HSE06 run on Be1 Cd2 S3 Se1 Zn1 (Pm, No. 6) (remark: doubtful: it includes the strain energy of another functional's geometry) finished: energy of mixing from Cd2Zn2S3Se and Cd2Be2S3Se in the Amm2 structure = 14.49 meV/atom